[LAK] Al_Hf in the TiN(001)–m-HfO2(010)–TiN(001) capacitor stack, 5.7 angstrom from the electrode's outer atomic plane at interface no. 1, inside monoclinic HfO2, bonding partners 6 O, 9.4×10¹³ per square centimetre (remark: one site in one model; includes another atom's leaving its site; includes a wider rearrangement of the stack; not checked against measurements): E^f with the electron chemical potential at the electrode Fermi level, referred to elemental fcc Al and hcp Hf = 0.12 eV